compound; space group; system; method; remark; result
TaSi; Pnma; -; v2-sregTM; -; density of states within about 0.4 eV of the Fermi energy 0.512 states/eV per atom
K2Sc2As2O; I4/mmm; -; PBEsol; -; density of states within about 0.4 eV of the Fermi energy 0.203 states/eV per atom
tetragonal V4Mo3Co; P4/mmm, No. 123; Nb_Mo (8-fold site), 1 out of 12; PBEsol; -; "density of states within about 0.4 eV of the Fermi energy 0.968 states/eV per atom; spin polarization near the Fermi level 7.72 %; M_tot per cell 3.758 Bohr magnetons; largest atomic spin magnetic moment 0.866 Bohr magnetons"
cubic MgNi4Sb; F-43m, No. 216; In_Mg, 1 out of 4; HSE06; -; density of states within about 0.4 eV of the Fermi energy 0.479 states/eV per atom
Co2FeSi; Fm-3m; Rh substituting for Co, 1 in 16; HSEsol; -; "density of states within about 0.4 eV of the Fermi energy 0.114 states/eV per atom; spin polarization near the Fermi level 99.51 %; M_tot per cell 48 Bohr magnetons; largest atomic spin magnetic moment 3.328 Bohr magnetons"
RuNiCu4Al6; P4mm; neutral Ru-on-Cu antisite (site 2 of 4), 48-atom cell; r2SCAN+SOC; -; density of states within about 0.4 eV of the Fermi energy 0.242 states/eV per atom
cubic Co4GaSe8; F-43m, No. 216; -; r2SCAN+rVV10; -; density of states within about 0.4 eV of the Fermi energy 0.519 states/eV per atom
MoSi2-type Cr2Al; -; Ni_Al, with 11.1% nickel; GAM; -; density of states within about 0.4 eV of the Fermi energy 0.925 states/eV per atom
marcasite-type NiSe2; -; Cu_Ni, 1 out of 8; r2SCAN; -; density of states within about 0.4 eV of the Fermi energy 0.613 states/eV per atom
rhombohedral Be17Ta2; R-3m, No. 166; neutral V_Be (10-fold site), 38-atom simulation cell; BEEF-vdW; -; density of states within about 0.4 eV of the Fermi energy 0.194 states/eV per atom
tetragonal LaV2Si2C; P4/mmm, No. 123; Ge_Si, 1 out of 8; OFR2; -; density of states within about 0.4 eV of the Fermi energy 0.652 states/eV per atom
tetragonal Fe5CoNi4; P4/mmm, No. 123; -; PBEsol; -; "density of states within about 0.4 eV of the Fermi energy 0.991 states/eV per atom; spin polarization near the Fermi level -19.20 %; largest atomic spin magnetic moment 2.588 Bohr magnetons"
monoclinic InB5P3As3; Cm, No. 8; Te_As (next to 3 B and 1 In), 1 out of 9; vdW-DF; -; density of states within about 0.4 eV of the Fermi energy 0.186 states/eV per atom
Ta3W2Mo4; P-3m1; -; GAM; -; density of states within about 0.4 eV of the Fermi energy 0.541 states/eV per atom
FePtPdNi5; Pmmm; neutral Ni vacancy (next to 2 Fe, 8 Ni and 2 Pt), 32-atom cell; r2SCAN+rVV10; -; "density of states within about 0.4 eV of the Fermi energy 0.889 states/eV per atom; spin polarization near the Fermi level -64.14 %; M_tot per cell 29.86 Bohr magnetons; largest atomic spin magnetic moment 3.262 Bohr magnetons"
D022 VPt3; I4/mmm, No. 139; Sc_Pt (site 2 of 2), 1 out of 27; r2SCAN+D3(BJ)-ATM; -; "density of states within about 0.4 eV of the Fermi energy 0.770 states/eV per atom; spin polarization near the Fermi level 41.21 %; M_tot per cell 10.24 Bohr magnetons; largest atomic spin magnetic moment 1.531 Bohr magnetons"
hexagonal TiCu2Al; P6_3/mmc, No. 194; -; rev-vdW-DF2; -; density of states within about 0.4 eV of the Fermi energy 0.469 states/eV per atom
trigonal Ti6NO2; P-31m, No. 162; neutral B_i, 27-atom simulation cell; r2SCAN; -; density of states within about 0.4 eV of the Fermi energy 0.514 states/eV per atom
MnCu2Al Heusler alloy; Fm-3m; Si substituting for Al, 12.5% Si; r2SCAN; -; "density of states within about 0.4 eV of the Fermi energy 0.307 states/eV per atom; spin polarization near the Fermi level -10.57 %; M_tot per cell 30.22 Bohr magnetons; largest atomic spin magnetic moment 3.854 Bohr magnetons"
Y6TaO12; R-3; S substituting for O (next to 4 Y), 8.33% S; r2SCAN; -; density of states within about 0.4 eV of the Fermi energy 0.167 states/eV per atom
rhombohedral Mn2AuN; R-3m, No. 166; neutral V_N, 28-atom simulation cell; r2SCAN; -; "density of states within about 0.4 eV of the Fermi energy 0.527 states/eV per atom; spin polarization near the Fermi level 3.78 %; M_tot per cell 53.25 Bohr magnetons; largest atomic spin magnetic moment 3.655 Bohr magnetons"
rock-salt MnN; Fm-3m; F substituting for N, 1 in 16; HISS; not the ground state; "density of states within about 0.4 eV of the Fermi energy 0.157 states/eV per atom; spin polarization near the Fermi level 99.87 %; M_tot per cell 66 Bohr magnetons; largest atomic spin magnetic moment 4.232 Bohr magnetons"
YRh3B2; P6/mmm; C substituting for B, 1 in 12; PBEsol; -; density of states within about 0.4 eV of the Fermi energy 0.374 states/eV per atom
cubic La6In2C; Fm-3m, No. 225; -; HSEsol; -; density of states within about 0.4 eV of the Fermi energy 0.768 states/eV per atom